LiNbIr6 (P-6m2); r²SCAN; average volume per atom 14 Å3/atom
PdPb (P63/mmc); r²SCAN; net magnetization 0.0 Bohr magnetons per atom
LiNbCoGa (F-43m), carriers: electrons; a thermal average over PBEsol's bands (fitted to HSE06's, with spin-orbit coupling); electron conductivity effective mass (HSE06) 2.872 mₑ
Y2MgCS2 (P-3m1); HSE; formation enthalpy -1.5 eV per atom